Calculated properties

r²SCAN run on C substituting for O near the a-HfO2/a-InGaZnO4 interface, 3.1 Å into the amorphous InGaZnO4 from interface 1 (remark: one site in one model; shallow levels aren't counted; includes a wider rearrangement of the stack) finished: lowest-formation-energy charge state across the whole amorphous InGaZnO4 band gap = 6 e